Simulation summary

Within mBJ, MgZnO2 (P3m1) is found to have an electron effective mass m* of 0.43 m₀. lanthanum lutetium oxide (P-3m1) was studied in AM05, where its electron effective mass m* equals 1.68 m₀.